Calculated properties

| Compound | Case | Theory | Remark | Lowest segregation energy, referenced to a substitutional site in bulk CoSi2 (negative values favour segregation) [eV] |
|---|---|---|---|---|
| Sb in place of Si at the Σ3 (112)[1-10] symmetric tilt boundary of CaF2-structure CoSi2 | 1.04 nm² per solute atom | PBEsol | not checked against measurements | -0.73 |